HSE predicts that the (100) facet of CsCuSe [Cmcm] (film 5.4 angstroms in thickness) has an E_vac − E_CBM of 0.70 eV.
HISS predicts that a (11-20)-oriented film of SrAlSiH (~8 Å thick) has an E_vac − E_CBM of 3.34 eV.
DFT-LDA gives a (100)-oriented film of Na3H2I (thickness ≈ 9 Å, indices referred to the ordered cell) an E_vac − E_CBM of 1.81 eV.
r2SCAN+rVV10 predicts that a freestanding sheet of SnZrO3 [R-3] (1-layer-thick film) has an E_vac − E_CBM of 2.42 eV.
r²SCAN gives the (010) facet of HfSiC2 [Pmc21] (film 18.6 angstroms in thickness) an E_vac − E_CBM of 3.17 eV.
Experiment gives ZnO (wurtzite, P63mc) an electron affinity of 4.57 eV (298 K). HSE gives the (110) facet of ZnO [I4cm] (film 4.5 angstroms in thickness) an E_vac − E_CBM of 3.78 eV.
HISS gives the (11-20) facet of ordered Sr0.5Ca0.5CuP [P-3m1] (film 8.0 angstroms in thickness) (remark: doubtful: this k-mesh is coarse for a metal) an E_vac − E_CBM of 2.26 eV.
r2SCAN+rVV10 predicts that the (100) facet of LaVO4 [P4/nbm] (film 5.7 angstroms in thickness) has an E_vac − E_CBM of 3.66 eV.
HSE06+D3(BJ) gives a freestanding sheet of Sb2S2Te [R3m] (1-layer-thick film) (remark: doubtful) an E_vac − E_CBM of 3.93 eV.
HSE06+D3(BJ) predicts that a sheet of AsSeCl [P63mc] (2 layers) (remark: doubtful) has an E_vac − E_CBM of 6.34 eV.
SCAN+rVV10 predicts that the (100) surface of Cd5S2Se3 [I-4m2] (4.2 Å film) has an E_vac − E_CBM of 3.78 eV.
r2SCAN+D3(BJ)-ATM+SOC predicts that a freestanding sheet of ordered InSe0.5S0.5 [P63mc] (1-layer-thick film) (remark: doubtful) has an E_vac − E_CBM of 4.38 eV.
HISS predicts that the (11-20) facet of ordered Cd0.25Zn0.75Se0.5Te0.5 [P3m1] (film 4.2 angstroms in thickness) has an E_vac − E_CBM of 2.90 eV.
vdW-DF3-opt2 predicts that the (010) facet of Ga3Al2N2Sb3 [Cm] (film 5.7 angstroms in thickness) has an E_vac − E_CBM of 4.50 eV.
r²SCAN gives the (001) surface of Ca2RhF8 [C2/m] (4.2 Å film) an E_vac − E_CBM of 7.78 eV.
r²SCAN predicts that the (001) facet of RbHgSbSe3 [P21/c] (film 4.2 angstroms in thickness) has an E_vac − E_CBM of 3.53 eV.